{"compound": "Sr4As2N", "space_group": "I4/mmm", "method": "r2SCAN + spin-orbit coupling", "magnetic anisotropy constant [MJ/m³]": 0.11, "magnetic anisotropy energy [meV per magnetic atom]": 0.14}
{"compound": "Ba2AgO2Cl", "space_group": "R-3m", "method": "r2SCAN + spin-orbit coupling", "valence spin splitting [meV]": 0.00, "valence spin splitting coefficient α [eV Å]": 0.00, "conduction spin splitting [meV]": 0.00, "conduction spin splitting coefficient α [eV Å]": 0.00}
{"compound": "Ca2IrGe2", "space_group": "P4/mbm", "method": "r²SCAN", "interband ε2 (0.5 eV)": 9.5, "interband ε2 (0.75 eV)": 8.0, "interband ε2 (1 eV)": 19, "interband ε2 (1.25 eV)": 19, "interband ε2 (1.5 eV)": 13, "interband ε2 (2 eV)": 16}
{"compound": "BiPdCl6", "space_group": "C2/m", "method": "r2SCAN+rVV10", "mean Bader charge (Bi) [e]": 1.75, "mean Bader charge (Pd) [e]": 0.92, "mean Bader charge (Cl) [e]": -0.44}
{"compound": "ordered Hf0.5Zr1.5Sb", "space_group": "P-4m2", "method": "r²SCAN", "electrons per atom (filled shells, Hf 5d)": 3.2, "band centre from the Fermi level (filled shells, Hf 5d) [eV]": -1.85, "electrons per atom (filled shells, Zr 4d)": 3.2, "band centre from the Fermi level (filled shells, Zr 4d) [eV]": -1.95, "electrons per atom (filled shells, Sb 5s)": 1.4, "band centre from the Fermi level (filled shells, Sb 5s) [eV]": -10.48}
{"compound": "FeCo7", "space_group": "R-3m", "method": "r²SCAN", "site moments (Fe) [μB]": 2.95}
{"compound": "C6HF3N4", "space_group": "P212121", "method": "r2SCAN+rVV10", "field gradient Vzz (H) [×10²¹ V/m²]": 2.74, "field gradient's asymmetry (H)": 0.15, "quadrupole coupling size (H) [MHz]": 0.189, "highest NQR line (H) [MHz]": 0.149}
{"compound": "Ag5S", "space_group": "Cmmm", "method": "r²SCAN", "plasma frequency [eV]": 4.84, "rms Fermi velocity [×10⁵ m/s]": 8.82, "resistivity times mean free path [×10⁻¹⁶ Ω m²]": 19.4, "lowest plasma frequency [eV]": 4.29, "highest plasma frequency [eV]": 5.57, "resistivity times mean free path along best axis [×10⁻¹⁶ Ω m²]": 14.8}